formula	space group	method	density [g/cm³]	E_compound − E_competing phases [meV/atom]	cohesive energy [eV/atom]	D(E_F) [per eV per atom]
YbAu2Si2	I4/mmm	r2SCAN	11.19	-20	4.19	0.42